Calculated properties

When NaGaGe2O6 pyroxene (temperature: 300, mass of: Ge, mass: 28.1) is calculated with Boltzmann equation in r²SCAN, with Ge's mass set to 28.1, the Tr(κph)/3 at T = 300 K from the phonon Boltzmann equation at the r2SCAN level, with one atomic species assigned a different mass is 3.76 W/(m K), the largest eigenvalue of κ_lat (r2SCAN, phonon BTE, T = 300 K, one element's mass altered) is 4.71 W/(m K), the minimum over directions of the lattice thermal conductivity κl at 300 K from r2SCAN Boltzmann transport with mass substitution on one element is 3.13 W/(m K), the ratio of κph along the most conductive direction to that along the least conductive at 300 K with one element assigned a different mass (Boltzmann transport, r²SCAN meta-GGA) is 1.51, the isotopically pure average lattice thermal conductivity at 300 K (r2SCAN, BTE, one element's mass changed) is 3.77 W/(m K) and the mean fractional linewidth ⟨Γ/ω⟩ at T = 300 K from the phonon BTE (r2SCAN, one element assigned a different mass) is 2.87 %.

When CuCdAlTe3 (Cm, monoclinic) is calculated with DD-r²SCANH with spin-orbit coupling, the minimum direct energy gap less the fundamental gap with the dielectric-dependent hybrid DD-r²SCANH is 0.00 eV.